DFT results

compound  space group  case  theory  result
BaIrO5  P-1  -  r2SCAN  bulk modulus K 63 GPa
Co₆NiPt  P-6m2  -  r2SCAN  bulk modulus K 227 GPa
CaLa2IrO6  C2/m  -  r2SCAN  magnetic moment per atom 0.00 μ_B/atom
CaTi2O4  I41/a  double counting: following, bands: r2scan, kelvin: 600  r²SCAN+DMFT at 600 K, paramagnetic  largest long-time local moment (z component, paramagnetic DMFT) 0.95 Bohr magnetons